Computed values

According to ωB97M-V//r²SCAN+rVV10, the reaction Sn* + 4 F* + 4 Hhfac(g) → Sn vacancy + Sn(hfac)4(g) + 4 HF(g) at a top Sn atom (originally bonded to 6 F) on SnF4(001) (1.65 nm² cell) (remark: r2SCAN+rVV10 missed its lab check on which materials etch) has an energy change of the overall reaction per etched atom of 3.83 eV. According to transition-state theory on ωB97M-V//r²SCAN+rVV10, trimethylaluminium adsorbed on a full inhibitor layer of bis(dimethylamino)dimethylsilane (bound by SiMe2(NMe2)2 + H* → SiC4H12N* + C2H7N; 2.1 per nm²), less one molecule per cell, on a-SiO2 (4.1 OH/nm²) (A = 1.45 nm², P = 10 Pa) (remark: not checked against measurements; one patch of a glass that a learned potential made; the reference layer relaxed to a lower form; the slab has a lower form; with estimated vibrations) has a common logarithm of the fraction of sites occupied by the intact molecule at equilibrium at 250 °C, disregarding reactions of -2.4. At the ωB97M(2)//PBE0-D3(BJ) level, the gas-phase reaction GeH3I → GeH3 + I shows a BDE at 298 K of 278.2 kJ mol⁻¹. At the r²SCAN (VASP) level, L12 LaSn3 (Pm-3m) (remark: not checked against measurements; the lattice has imaginary phonons at 295 K in one or more functionals) shows a G/A (ballistic) across (001) of 0.834 ×10¹⁵ S/m², a G/A (ballistic) across (110) of 0.755 ×10¹⁵ S/m², a G/A (ballistic) across (111) of 0.704 ×10¹⁵ S/m² and a direction-averaged specific Sharvin conductance of 0.823 ×10¹⁵ S/m². According to DFT (r2SCAN), a Zn atom (bonded to 5 O at 1.97 to 2.38 Å) in amorphous oxide with a metal composition of In:Ga:Zn = 1:1:2 (pristine, quenched model 5) (remark: such values missed their lab check; a learned potential made the glass) has a ⁶⁷Zn quadrupolar coupling constant C_Q of -11.8 MHz and an EFG asymmetry parameter η of 0.52. According to DFT (PBEsol), Mo (Im-3m) (in shear on (110) along [001], other stresses relaxed) (remark: not checked against measurements) has a γ_eng at τ_peak of 31.5 %. At the HSE06 on r²SCAN geometries level, a Zn atom (bonded to 4 O; 2.40 Å from the defect) at an O vacancy (charge +2; the missing O was bonded to 1 Ga and 3 Zn; nearest metals Ga at 2.1 Å, Zn at 2.4 Å, Zn at 2.4 Å, Zn at 2.6 Å and Zn at 2.9 Å) in amorphous oxide with a metal composition of In:Ga:Zn = 1:3:6 (remark: such values missed their lab check; a learned potential made the glass; includes a lasting rearrangement of the glass) shows a ⁶⁷Zn quadrupolar coupling constant C_Q of 25.1 MHz. At the DFT (r2SCAN) level, an In atom (neighbours O at 2.06, 2.19, 2.20 and 2.20 Å; nearest metal Zn at 3.00 Å; 2.22 Å from the defect) with the most spin in its sphere at an O vacancy (charge +1; the missing O was bonded to 1 In and 3 Zn; nearest metals Zn at 1.9 Å, Zn at 2.0 Å, In at 2.2 Å, Zn at 2.4 Å and Ga at 3.4 Å) in amorphous InGaZnO4 (a-InGaZnO4) (remark: a learned potential made the glass; it may ionize in a larger cell; this form is never the stable one in HSE06) shows an atomic s spin population ρ_s in the PAW sphere of 0.145 electrons, a spin-up minus spin-down p occupancy of the atom's PAW sphere of 0.046 electrons and a d-projected spin population within the atomic PAW sphere of 0.001 electrons. At the DFT (r2SCAN) level, P on Hf's site in monoclinic HfO2 (P21/c) (net spin 0 μB at charge +1 and 1 μB at charge 0, in a metastable form at charge +1) (remark: one charge is never the lowest (negative U); one vibration describes it poorly; from an extrapolated curve; such values missed their lab check) shows a Huang-Rhys parameter for charge state 0, from the relaxed geometry of charge state +1 of 98. At the hybrid DFT (HSE06) level, Bi on S's site in free-standing monolayer 1T-HfS2 (remark: a lower bound, as the guest's own compounds aren't counted; not checked against measurements) shows a zero-charge defect formation energy, hafnium-rich growth conditions, solid Bi as reference phase of 1.02 eV and a zero-charge defect formation energy, sulfur-rich growth conditions, solid Bi as reference phase of 3.68 eV. According to one-shot HSE06 on r²SCAN+rVV10 orbitals and geometries, a substrate-free ZrO2 film 12 cation layers thick, cut parallel to the (-101) plane of the monoclinic P21/c crystal (clean surface) (remark: not checked against measurements; the k-mesh can miss a band edge) has a mean ionization potential (IP) of the top and bottom surfaces of 7.34 eV, an E_ea averaged over the two sides of 1.92 eV and a calculated band gap E_g (counting any surface states) of 5.42 eV. According to ωB97M-V without VV10//ωB97X-D3(BJ), gaseous AlCl3(thf) (name: trichloro(tetrahydrofuran)aluminium) (remark: not checked against measurements) has an average static electronic dipole polarizability of 16.7 Å³. At the HSE06 on r²SCAN geometries level, an O atom (bonded to 3 In and 1 Zn at 2.05 to 2.22 Å) in amorphous oxide with a metal composition of In:Ga:Zn = 10:1:1 (pristine, quenched model 2) (remark: such values missed their lab check; a learned potential made the glass) shows an electric quadrupole coupling constant C_Q of the O-17 nucleus of -2.42 MHz. According to harmonic transition-state theory on optB88-vdW//rev-vdW-DF2, CH3C(CH2)(CH3)N* dissociation into CH3C(CH3)N* and CH2* on W(110) (remark: the same calculation in rev-vdW-DF2 missed its lab check on barriers) has a log₁₀ of the forward rate constant k_f (s⁻¹) at 200 °C of 7.8, a log₁₀ of the forward rate constant k_f (s⁻¹) at 300 °C of 8.8, a log₁₀ of the forward rate constant k_f (s⁻¹) at 400 °C of 9.5 and a log10 k_b (s⁻¹ per site, unit coverages) at 300 °C of 4.1. At the RPBE level, Co substituting for Al (Co(Al)) in copper dialuminide (I4/mcm, no. 140) (remark: not checked against measurements; it's magnetic in only some functionals) shows a formation energy above that of the most favorable Co site, at the Cu-rich extreme where the formation energy of a native defect falls to zero of 0.93 eV, a formation energy above that of the most favorable Co site, at the Al-rich extreme where the formation energy of a native defect falls to zero of 2.06 eV and a formation energy above that of the most favorable Co site, for chemical potentials at the middle of their allowed range of 1.50 eV. According to DFT (r2SCAN), a Pd interstitial defect (Pd(i)) in hexagonal lanthanum oxide has a Bader charge on Pd for defect charge state q = +4 of 1.25 e, a Bader charge on Pd for defect charge state q = +3 of 0.98 e, a Bader charge on Pd for defect charge state q = +2 of 0.74 e, a Bader charge on Pd for defect charge state q = +1 of 0.45 e and a Bader charge on Pd for defect charge state q = 0 of -0.01 e. According to r²SCAN with HSE06 band edges, a C interstitial defect (C(i)) in GeSi3 (P-4m2, no. 115) (ordered alloy, under the most favorable growth conditions for the defect, Δμ_C = -0.59 eV relative to the elemental phase) (remark: a lower state may be missing; not checked against measurements) has a defect formation energy ΔH_D,q (q = +1, E_F = E_V) of 3.73 eV, a defect formation energy ΔH_D,q (q = 0, E_F = E_V) of 3.98 eV, a defect formation energy ΔH_D,q (q = -1, E_F = E_V) of 4.86 eV, a defect formation energy ΔH_D,q (q = -2, E_F = E_V) of 6.44 eV and an energy of defect formation with the Fermi level at the gap centre of 3.98 eV. At the rev-vdW-DF2 level, the loss of one H atom from adsorbed CH3CHCHC to the Rh(111) surface, leaving CH2CHCHC* and H* shows a r(C···H) of the scissile bond in the transition structure of 1.16 Å, a magnitude of the imaginary vibrational wavenumber at the saddle point, slab kept rigid of 171 cm⁻¹, a net QTAIM charge on the adsorbate in the transition state of -0.30 e and an E_ZPE(TS) − E_ZPE(IS) of -0.05 eV. At the PBE0-D3(BJ)//ωB97X-D3(BJ) level, the gas-phase dissociation MoCpH(CO) → MoCpH + CO (remark: not checked against measurements; a ground state's spin is unsure) shows a BDE(0 K) of 1.94 eV. At the r²SCAN ΔSCF on r²SCAN+rVV10 geometries level, a C atom (bonded to H and 2 O) of intact adsorbed HCOOH on bare Ge(100), with buckled dimers (p(2×2)) (coverage 0.78 per nm²) (remark: not checked against measurements) shows an initial-state part of the C 1s shift (relative to C bonded to H and 2 O in gaseous HCOOH) of 1.55 eV. At the r²SCAN on HSE06 geometries level, a C interstitial defect (C(i)) in wurtzite aluminum nitride (charge +1, spin 1/2, about Cs symmetry, nucleus: N with 4 Al at 1.85 to 1.91 Å, 3.68 Å from the atom with the most spin, mean of 2 alike) (remark: in a test radical the isotropic part was over 25% off the all-electron value) shows an isotropic ¹⁴N hfcc of 4.73 MHz and a nitrogen-14 anisotropic hyperfine parameter (A∥ − a)/2 of 0.84 MHz. According to rev-vdW-DF2, solid Mo(C6H6)2 (molecular crystal, space group Pa-3, 4 formula units per primitive cell, hypothetical packing copied from the Cr analogue) (remark: the crystal wasn't fully relaxed) has a ⟨Mo–C⟩ of 2.281 Å, a minimum intermolecular C–H distance of 2.81 Å, a min. intermol. H-H dist. of 2.31 Å and a min. intermol. C-C dist. of 3.77 Å. At the r²SCAN+rVV10 level, the etch step Cl(g) → Cl (on the site's own Si), with the surface's Si-Si (the named bond) parted (the first reaction of Cl• near the Si-Si back bond of (*Si)2SiCl2; once the site has reacted with 1 HCl) on Si(111) with one H bonded to every outermost Si atom (1.15 nm² surface cell) (remark: not checked against measurements; the path was followed in a higher electronic state; without the halogen atom's spin-orbit coupling) shows a ΔE from the separated reactants to the product of -1.78 eV. At the optB88-vdW//rev-vdW-DF2 level, TiCl4 adsorbed on N/Ti-terminated TiN(100) (remark: the same calculation in rev-vdW-DF2 missed its lab check) shows an adsorption energy, with more negative values meaning stronger binding of -4.00 eV and a ΔE_f (vs. Ti(s), HCl(g), H2(g)) of -9.06 eV. At the ωB97M-V//ωB97X-D3(BJ) level, the reaction C2HCl3(g) + e⁻ → CCl2CCl⁻(g) + H(g) (parent molecule: trichloroethylene) (remark: not checked against measurements) shows a 0 K thermochemical threshold energy of 2.09 eV. At the ωB97M-V//ωB97X-D3(BJ) level, the gas-phase dissociative ionization e⁻ + CuCl(NMe3) → CuCl + NMe3⁺ + 2 e⁻ (remark: not checked against measurements) shows a 0 K thermochemical threshold energy of 9.55 eV. According to r²SCAN+rVV10//rev-vdW-DF2, the reaction Ta((CH3)3CN)(N(CH3)2)3(g) + 3 [Al(CH3)2Cl]2(g) → Al3Ta(s) + 3 Al(CH3)Cl2(g) + CH3C(CH2)CH3(g) + 3 CH3NCH2(g) + 3/2 C2H4(g) + HCN(g) + 2 H2(g) + 5 CH4(g) (remark: this method missed its lab check, putting depositions too far uphill) has an electronic reaction energy ΔE_r of 9.66 eV, a free energy of reaction, ΔG_r, at 200 °C and a partial pressure of 1 bar for each gas of 0.67 eV, a free energy of reaction, ΔG_r, at 300 °C and a partial pressure of 1 bar for each gas of -1.00 eV and a free energy of reaction, ΔG_r, at 400 °C and a partial pressure of 1 bar for each gas of -2.65 eV. According to RPBE//r²SCAN+rVV10, the etch step *NiF + *F → NiF2(g) (the Ni is an adatom, and takes F from the terrace) on NiAl(110) with 9.7 F per nm² on its terrace (0.92 nm² surface cell) (remark: not checked against measurements; other bonds change too; the open-shell product is less sure) has a ΔE to the separated products of 1.98 eV and a desorption energy of the gaseous product from its lowest adsorbed form found of 2.07 eV. At the DFT (r2SCAN) level, interstitial O (O(i)) diffusion in hafnium nitride (Fm-3m, no. 225) (remark: not checked against measurements) shows a 3D migration energy barrier E_m without zero-point correction of 2.44 eV and an E_m (3D diffusion, with ZPE) of 2.39 eV. According to transition-state theory on optB88-vdW//r²SCAN+rVV10, TiCl4 adsorbed on a full inhibitor layer of butanethiol (bound by BuSH → C4H9S* + ½ H2; 5.7 per nm²) on Ru (0001), bare (1.57 nm² supercell) (remark: not checked against measurements; with estimated vibrations) has an Arrhenius desorption activation energy of the intact molecule at 250 °C of 0.65 eV, a log10 of the molecular desorption rate constant in s⁻¹ at 150 °C of 8.4, a log10 of the molecular desorption rate constant in s⁻¹ at 250 °C of 9.9 and a log10 of the molecular desorption rate constant in s⁻¹ at 350 °C of 10.9. According to hybrid DFT (HSE06), F substituting for N (F(N)) in cubic boron nitride (net charge +2 e) has a distance between F and its 4 nearest B neighbours of 1.80 Å and a stretching force constant between fluorine and each of its 4 nearest boron atoms of -5.4 eV/Å². At the DFT (r2SCAN) level, C on Si's site next to interstitial C in 4H-SiC (P63mc) (4H polytype, charge +1, Cs symmetry, local vibrational mode: the 4th highest of 7) (remark: may lie within the host's longitudinal optical band) shows a ¹²C→¹³C isotope shift of the harmonic frequency with both defect C atoms substituted of -10.4 cm⁻¹.